r2SCAN+rVV10 gives the etch step *HfBr + HBr(g) → *HfBr-Br + H (on 1 O) (HBr splitting its H-Br bond; once the site has reacted with 1 HBr) on clean surface of amorphous HfO₂ (1.19 nm² supercell) (remark: one patch of a glass that a learned potential made) a Hf-Br distance at the transition state (a bond that the reaction forms) of 3.20 Å, a Br-H distance at the transition state (a bond that the reaction breaks) of 1.83 Å and a lower bound on the transition state's imaginary frequency of 21 cm-1.